## BaSnZr2O6 (Pmm2)
PBEsol results
remark: doubtful
harmonic mean of the directional hole effective masses: 2.293 m₀

## RbOH (P21/m), +1.5% biaxial strain in the (010) plane
PBEsol results
remark: doubtful
harmonic mean of the directional hole effective masses: 1.894 m₀

## Ba1 S3 Sn1 (P6_3/mmc)
r²SCAN results
harmonic mean of the directional hole effective masses: 0.641 m₀

## Al1 Nb1 O7 Sr3 (I4mm)
rSCAN results
harmonic mean of the directional hole effective masses: 1.335 m₀